With DFT-PBEsol, we obtain for As_Sb (site 4 of 6) in trigonal In5AlSb6 in P3m1, #156 (1 in 18) a calculated highest occupied to lowest unoccupied eigenvalue gap of 0.000 eV.

Calculations on neutral Va_As (site 3 of 4) in trigonal GaAl5As4Sb2 in P3m1, #156 (48-atom cell) with HISS yield a calculated highest occupied to lowest unoccupied eigenvalue gap of 0.000 eV.

Calculations on Cr_Cu in delafossite CuGaO2 (14.3% Cr) with OFR2 yield a calculated highest occupied to lowest unoccupied eigenvalue gap of 0.000 eV.

Calculations on a neutral Al-on-As antisite (next to 1 Al and 3 B) in GaAl2BAs4 in R3m (32-atom cell) with HSE12 (remark: doubtful: the moment doesn't fit the electron count, so bands are partly filled on this k-mesh) yield a calculated highest occupied to lowest unoccupied eigenvalue gap of 0.000 eV, a total magnetic moment per cell of 1 μB and a largest local magnetic moment (spin contribution) of 0.133 μB.